With r2SCAN+rVV10, we obtain for the etch step (*O)SiF3 + HF(g) + NH3(g) → *OH + NH3(g) + SiF4(g) (HF breaking the last Si-O back bond, with NH3 as the proton's relay; once the site has reacted with 1 HF) on a-SiO2, surface OH number density = 4.1 per nm² (at a site where one Si atom starts bonded to F at 1.56, F at 1.57, F at 1.57, O at 1.59 Å, 1.45 nm² cell) (remark: this method missed its lab check on barriers; a barrierless path may exist; a higher saddle may lie on the way; one patch of a glass that a learned potential made; one site of one small amorphous model; the saddle covers only a later part of the step; the surface is metastable, as it has a lower form) an activation barrier (from the adsorbed state) of 0.54 eV and a transition-state energy (relative to the separated reactants) of -1.17 eV.

With r2SCAN, we obtain for an O atom (bonded to 2 In and 1 Zn; 3.42 Å from the defect) at an O vacancy holding one H (charge -1; as H on metal; the missing O was bonded to 1 In and 3 Zn; nearest metals Zn at 1.9 Å, Zn at 2.0 Å, Zn at 2.1 Å, In at 2.6 Å and Zn at 3.1 Å) in amorphous In-Zn oxide (In:Zn = 1:5) (remark: such values missed their lab check; a learned potential made the glass; metals trap two of the electrons, and in HSE06 such forms are almost never as stable as charge +1) a quadrupole coupling C_Q of ¹⁷O of 5.37 MHz and a field-gradient asymmetry η of 0.15.

Calculations on an O atom (bonded to 3 In and 1 Zn; 2.84 Å from the defect) at interstitial H (charge +1; as a hydroxyl; nearest metals In at 2.6 Å, In at 2.7 Å, In at 2.8 Å, In at 2.9 Å and In at 3.0 Å) in a-In-Zn-O (cation ratio In:Zn = 2:1) with HSE06 on r2SCAN geometries (remark: such values missed their lab check; a learned potential made the glass; the sign means little, as η is near 1) yield a quadrupole coupling C_Q of ¹⁷O of -3.32 MHz.

Calculations on the reaction Al* + F* + NH3(g) → Al(NH2)* + HF(g) at a top Al atom (originally bonded to 3 F and 3 O) on fluorinated α-Al2O3(0001), with 10.2 F per nm² (in a rebuilt form of the surface, 1.37 nm² cell) with rev-vdW-DF2//r2SCAN+rVV10 (remark: not checked against measurements; the surface has many rebuilt forms, and lower ones may exist) yield a reaction energy of the ligand's uptake of 0.00 eV.